Ti₄Ni₃PtGe₄ (P4̄3m) | HSE06 | calculated E_g: 0.50 eV
NpO2 (Fm-3m), (110) surface, 5.6 Å film | HISS | highest spin moment of any atom: 2.670 μ_B